At the r2SCAN+rVV10 level, BePbS2 [P3m1, no. 156] (remark: doubtful) shows a reciprocal of the direction-averaged inverse hole effective mass of 0.566 mₑ.